First-principles data

threefold-coordinated N with a dangling bond (bonded to three Ga) near the Si3N4/GaN(1-100) interface, 1.0 Å into the GaN from interface 2, total charge 0, reaction: N• + H2 → N-H + H by HSE06 (remark: one path at one site in one model; not checked against measurements) => ΔEFS vs. DB⁰ + H2(g) -0.03 eV, reaction energy from isolated reactants to isolated products -0.17 eV
2Si+1Ga-backed N dangling-bond trap near Si3N4 on polar-face Al0.25Ga0.75N, 1.5 Å into the amorphous Si3N4 from interface 1, the metal face, (0001), of Al0.25Ga0.75N against Si3N4, total charge 0, reaction: N• + H2 → N-H + H by LC-ωPBE (remark: one path at one site in one model; the bonds that change differ from those named; the released atom ends up bonded, not free; not checked against measurements) => ΔEFS vs. DB⁰ + H2(g) -1.57 eV, reaction energy from isolated reactants to isolated products -0.62 eV